Simulation summary

[r²SCAN] Gd2Ni7 (No. 166): unscreened plasma energy of free electrons = 2.82 eV, least unscreened plasma energy over polarisations = 2.32 eV, plasmonic quality −ε1/ε2 at 633 nm = 0.24, sunlight absorbed by an opaque piece = 37 %, daylight through a 10 nm film = 20 %, mean interband ε2 from 800 to 2500 nm = 47
[r²SCAN] V4Cr5Al (No. 123): unscreened plasma energy of free electrons = 4.49 eV, least unscreened plasma energy over polarisations = 2.20 eV, lowest plasmon = 16.84 eV, sunlight absorbed by an opaque piece = 46 %, daylight through a 10 nm film = 17 %, width of hyperbolic range = 0.00 eV
[r2SCAN+rVV10] ordered Y3SbTe1.5Se0.5 (No. 12): unscreened plasma energy of free electrons = 3.00 eV, least unscreened plasma energy over polarisations = 2.49 eV, lowest plasmon = 15.70 eV, sunlight absorbed by an opaque piece = 56 %, daylight through a 10 nm film = 61 %, width of hyperbolic range = 0.00 eV
[r²SCAN] La3NiPd2Sn3 (No. 189): unscreened plasma energy of free electrons = 2.00 eV, least unscreened plasma energy over polarisations = 1.56 eV, lowest plasmon = 13.06 eV, sunlight absorbed by an opaque piece = 46 %, daylight through a 10 nm film = 24 %, width of hyperbolic range = 0.00 eV
[r²SCAN] Rh3ZnGa2 (No. 123): unscreened plasma energy of free electrons = 5.04 eV, least unscreened plasma energy over polarisations = 4.84 eV, lowest plasmon = 19.49 eV, sunlight absorbed by an opaque piece = 46 %, daylight through a 10 nm film = 26 %, width of hyperbolic range = 0.00 eV
[r²SCAN] Zr6ZnAs2 (P-62m): unscreened plasma energy of free electrons = 2.74 eV, least unscreened plasma energy over polarisations = 1.91 eV, lowest plasmon = 17.55 eV, sunlight absorbed by an opaque piece = 46 %, daylight through a 10 nm film = 24 %, width of hyperbolic range = 0.00 eV
[r2SCAN+rVV10] Sr3Pt4Sb4 (No. 71): unscreened plasma energy of free electrons = 3.41 eV, least unscreened plasma energy over polarisations = 2.26 eV, lowest plasmon = 12.89 eV, plasmonic quality −ε1/ε2 at 633 nm = 0.34, sunlight absorbed by an opaque piece = 47 %, daylight through a 10 nm film = 43 %
[r²SCAN] Sc2MnNi9 (No. 123): unscreened plasma energy of free electrons = 3.94 eV, least unscreened plasma energy over polarisations = 3.15 eV, lowest plasmon = 12.68 eV, sunlight absorbed by an opaque piece = 40 %, daylight through a 10 nm film = 15 %, width of hyperbolic range = 0.00 eV
[r²SCAN] Hf2ZrAu6 (C2/m): unscreened plasma energy of free electrons = 3.25 eV, least unscreened plasma energy over polarisations = 2.91 eV, lowest plasmon = 12.09 eV, sunlight absorbed by an opaque piece = 48 %, daylight through a 10 nm film = 26 %, width of hyperbolic range = 0.00 eV
[r²SCAN] NdNi4B (No. 191): unscreened plasma energy of free electrons = 3.52 eV, least unscreened plasma energy over polarisations = 2.69 eV, lowest plasmon = 12.13 eV, plasmonic quality −ε1/ε2 at 633 nm = 0.27, sunlight absorbed by an opaque piece = 38 %, daylight through a 10 nm film = 21 %
[r²SCAN] VCo4Pt (No. 191): unscreened plasma energy of free electrons = 5.06 eV, least unscreened plasma energy over polarisations = 4.30 eV, lowest plasmon = 13.84 eV, plasmonic quality −ε1/ε2 at 633 nm = 0.01, sunlight absorbed by an opaque piece = 36 %, daylight through a 10 nm film = 14 %
[r²SCAN] TiAl3-type NbGa3: unscreened plasma energy of free electrons = 2.15 eV, least unscreened plasma energy over polarisations = 2.08 eV, lowest plasmon = 15.92 eV, sunlight absorbed by an opaque piece = 48 %, daylight through a 10 nm film = 18 %, width of hyperbolic range = 0.00 eV
[r²SCAN] La3NiRh6Pt2 (No. 166): unscreened plasma energy of free electrons = 3.09 eV, least unscreened plasma energy over polarisations = 2.87 eV, lowest plasmon = 10.30 eV, plasmonic quality −ε1/ε2 at 633 nm = 0.28, sunlight absorbed by an opaque piece = 36 %, daylight through a 10 nm film = 19 %
[r²SCAN] SrZr2N3 (No. 71): unscreened plasma energy of free electrons = 3.06 eV, least unscreened plasma energy over polarisations = 2.54 eV, lowest plasmon = 12.86 eV, sunlight absorbed by an opaque piece = 70 %, daylight through a 10 nm film = 69 %, width of hyperbolic range = 0.00 eV
[r²SCAN] HfZnGa (No. 194): unscreened plasma energy of free electrons = 4.39 eV, least unscreened plasma energy over polarisations = 3.36 eV, lowest plasmon = 16.33 eV, sunlight absorbed by an opaque piece = 48 %, daylight through a 10 nm film = 25 %, width of hyperbolic range = 0.00 eV
[r²SCAN] NdCoSi3 (I4mm): unscreened plasma energy of free electrons = 4.00 eV, least unscreened plasma energy over polarisations = 3.32 eV, lowest plasmon = 17.08 eV, sunlight absorbed by an opaque piece = 43 %, daylight through a 10 nm film = 18 %, width of hyperbolic range = 0.00 eV
[r²SCAN] Ca3Pd4Sn4 (No. 217): unscreened plasma energy of free electrons = 3.41 eV, lowest plasmon = 11.45 eV, plasmonic quality −ε1/ε2 at 633 nm = 0.30, sunlight absorbed by an opaque piece = 44 %, daylight through a 10 nm film = 35 %, mean interband ε2 from 800 to 2500 nm = 26
[r²SCAN] V5Cr3 (No. 123): unscreened plasma energy of free electrons = 6.28 eV, least unscreened plasma energy over polarisations = 5.39 eV, lowest plasmon = 10.67 eV, sunlight absorbed by an opaque piece = 39 %, daylight through a 10 nm film = 14 %, width of hyperbolic range = 0.00 eV
[r²SCAN] Ba2AuZn4Ge3 (No. 115): unscreened plasma energy of free electrons = 3.76 eV, least unscreened plasma energy over polarisations = 2.40 eV, lowest plasmon = 11.60 eV, sunlight absorbed by an opaque piece = 44 %, daylight through a 10 nm film = 22 %, width of hyperbolic range = 0.00 eV
[r²SCAN] MoRh5In4 (No. 123): unscreened plasma energy of free electrons = 4.81 eV, least unscreened plasma energy over polarisations = 4.67 eV, lowest plasmon = 12.95 eV, plasmonic quality −ε1/ε2 at 633 nm = 0.08, sunlight absorbed by an opaque piece = 39 %, daylight through a 10 nm film = 24 %
[r²SCAN] GaSn2 (No. 166): unscreened plasma energy of free electrons = 9.72 eV, lowest plasmon = 13.74 eV, plasmonic quality −ε1/ε2 at 633 nm = 0.99, sunlight absorbed by an opaque piece = 16 %, daylight through a 10 nm film = 8 %, width of hyperbolic range = 0.00 eV
[r²SCAN] BaMg2AgAu4 (No. 166): unscreened plasma energy of free electrons = 4.51 eV, least unscreened plasma energy over polarisations = 2.16 eV, plasmonic quality −ε1/ε2 at 633 nm = 0.65, sunlight absorbed by an opaque piece = 31 %, daylight through a 10 nm film = 22 %, width of hyperbolic range = 0.00 eV
[r²SCAN] LaRhGa2Si (Imm2): unscreened plasma energy of free electrons = 3.82 eV, least unscreened plasma energy over polarisations = 3.66 eV, lowest plasmon = 14.70 eV, sunlight absorbed by an opaque piece = 45 %, daylight through a 10 nm film = 21 %, width of hyperbolic range = 0.00 eV
[r²SCAN] AgZnIn2 (No. 38): unscreened plasma energy of free electrons = 8.21 eV, least unscreened plasma energy over polarisations = 7.47 eV, lowest plasmon = 10.39 eV, plasmonic quality −ε1/ε2 at 633 nm = 1.6, sunlight absorbed by an opaque piece = 16 %, daylight through a 10 nm film = 15 %
[r²SCAN] ScNbCo (No. 12): unscreened plasma energy of free electrons = 2.39 eV, least unscreened plasma energy over polarisations = 2.02 eV, lowest plasmon = 15.60 eV, sunlight absorbed by an opaque piece = 43 %, daylight through a 10 nm film = 18 %, width of hyperbolic range = 0.00 eV
[r²SCAN] ZrNi4Ge2 (No. 136): unscreened plasma energy of free electrons = 3.04 eV, least unscreened plasma energy over polarisations = 2.87 eV, lowest plasmon = 18.27 eV, plasmonic quality −ε1/ε2 at 633 nm = 0.33, sunlight absorbed by an opaque piece = 40 %, daylight through a 10 nm film = 30 %
[r²SCAN] Ba2Au6AlSi (No. 71): unscreened plasma energy of free electrons = 4.42 eV, least unscreened plasma energy over polarisations = 4.36 eV, lowest plasmon = 10.26 eV, plasmonic quality −ε1/ε2 at 633 nm = 0.34, sunlight absorbed by an opaque piece = 41 %, daylight through a 10 nm film = 42 %
[r²SCAN] SrIn5Ga (No. 123): unscreened plasma energy of free electrons = 6.10 eV, least unscreened plasma energy over polarisations = 5.83 eV, lowest plasmon = 11.22 eV, plasmonic quality −ε1/ε2 at 633 nm = 0.84, sunlight absorbed by an opaque piece = 23 %, daylight through a 10 nm film = 18 %
[r²SCAN] TaPd6Au5 (Cmmm): unscreened plasma energy of free electrons = 4.22 eV, least unscreened plasma energy over polarisations = 3.89 eV, lowest plasmon = 22.60 eV, plasmonic quality −ε1/ε2 at 633 nm = 0.06, sunlight absorbed by an opaque piece = 37 %, daylight through a 10 nm film = 15 %
[r²SCAN] SrNiRhSn2 (No. 129): unscreened plasma energy of free electrons = 3.92 eV, least unscreened plasma energy over polarisations = 3.32 eV, lowest plasmon = 13.07 eV, plasmonic quality −ε1/ε2 at 633 nm = 0.46, sunlight absorbed by an opaque piece = 40 %, daylight through a 10 nm film = 37 %
[r²SCAN] Cu6Au8Ga (R-3): unscreened plasma energy of free electrons = 6.41 eV, least unscreened plasma energy over polarisations = 5.75 eV, plasmonic quality −ε1/ε2 at 633 nm = 1.7, sunlight absorbed by an opaque piece = 21 %, daylight through a 10 nm film = 39 %, width of hyperbolic range = 0.00 eV
[r²SCAN] ThCr2Si2-type NdCo2P2: unscreened plasma energy of free electrons = 4.33 eV, least unscreened plasma energy over polarisations = 3.94 eV, lowest plasmon = 17.76 eV, sunlight absorbed by an opaque piece = 48 %, daylight through a 10 nm film = 34 %, width of hyperbolic range = 0.00 eV